In3AlAs4 in P-43m by DFT (r2SCAN) -> r2SCAN electronic dielectric constant 10.96
DyKSe4 in P4/nbm by DFT (r2SCAN) -> r2SCAN electronic dielectric constant 6.70
Al5As3Se3 in Cm by DFT (r2SCAN) -> r2SCAN electronic dielectric constant 6.73
CuGaSSe in Pmm2 by DFT (r2SCAN) -> r2SCAN electronic dielectric constant 8.53
Ca2Hf7O16 in R-3 by DFT (r2SCAN) -> r2SCAN electronic dielectric constant 4.23
AlCNSi in Pmn21 by DFT (r2SCAN) -> r2SCAN electronic dielectric constant 5.36
Zn3Ta2O8 in C2/c by DFT (r2SCAN) -> r2SCAN electronic dielectric constant 4.16
ordered Hg0.25Cd0.75Se in P-43m by DFT (r2SCAN) -> r2SCAN electronic dielectric constant 7.79
Bi2O3 in P-421c by DFT (r2SCAN) -> r2SCAN electronic dielectric constant 5.97
ordered AgIn0.5Al0.5Se2 in I-4 by DFT (r2SCAN) -> r2SCAN electronic dielectric constant 6.98
Ag3AsS4 in Pmn21 by DFT (r2SCAN) -> r2SCAN electronic dielectric constant 7.45
Ba4O10Zr3 in I4/mmm by DFT (r2SCAN) -> r2SCAN electronic dielectric constant 4.32